DFT results

Within r2SCAN with hybrid band edges, a-B0.6Hf0.4O1.7 on a gallium nitride substrate (remark: a learned potential made the glass) is found to have a hole barrier of 1.706 eV.
a-Er2Ti2O7 on a gallium nitride substrate was studied in r2SCAN with hybrid band edges (remark: a learned potential made the glass; this method failed a lab check: barrier for electrons; 4f levels left out), where its electron barrier equals 1.224 eV.
Within DFT-r2SCAN, LaRh3 on GaN(0001) is found to have an interface energy of 1.05 J/m².
hexagonal chromium antimonide (10-11) covered by β′-TaRu(110) was studied in r2SCAN+rVV10, where its work of separation equals 2.81 J/m², its shortest distance across equals 2.51 Å and its contact potential equals 1.01 eV.
the polar orthorhombic hafnia-structured zirconia(110)/nickel(111) interface was studied in r2SCAN+rVV10 (remark: this method failed a lab check: a work of adhesion's change between two substrates), where its work of separation equals 1.83 J/m², its work of adhesion (at most twice the metal's surface energy) equals 1.83 J/m² and its contact angle equals 105 degrees. When Ni on ZrO2 is measured, the work of adhesion is 0.9 J/m² (liquid metal).
Within r2SCAN+rVV10 with HSE06 band edges, CsCl-type YbIn(110)/tetragonal zinc gallium selenide (100) (remark: this method failed a lab check: a barrier's change between two metals on one substrate) is found to have an electron barrier of 0.78 eV and a hole barrier of 1.64 eV.
Within r2SCAN+rVV10, tetragonal BaZrN2(001) covered by bcc potassium(100) is found to have a shortest distance across of 2.90 Å and an interface dipole of 1.01 eV.
a tantalum disilicide/aluminum phosphide (110) stack was studied in r2SCAN with HSE06 band edges (remark: this method failed a lab check: a barrier's change between two contacts on one III–V crystal; this method failed a lab check: a barrier's change between two nitrides or other such compounds on Si or Ge), where its electron barrier equals 0.66 eV and its hole barrier equals 1.60 eV.
Within r2SCAN with hybrid band edges, amorphous AlNbO4 on 4H-SiC (remark: a learned potential made the glass) is found to have a hole barrier of 2.782 eV.
P63/mmc Be(0001) on Fm-3m MgS(100) was studied in r2SCAN+rVV10, where its shortest distance across equals 2.21 Å and its interface dipole equals 0.95 eV.
Within r2SCAN with HSE06 band edges, a-HfO2 with a largely disordered PtTi metal gate, with 4.5 interfacial O atoms per nm² (remark: a learned potential made the glass; doubtful) is found to have a hole barrier of 3.849 eV.
N substituting for C at the TiC(111)/4H-SiC(0001) interface (0.76×10¹⁴ atoms/cm²) was studied in DFT-r2SCAN (remark: an idealized interface; this method failed its lab check on Si and Ge), where its shift of the electron barrier (doped less clean) equals 0.00 eV.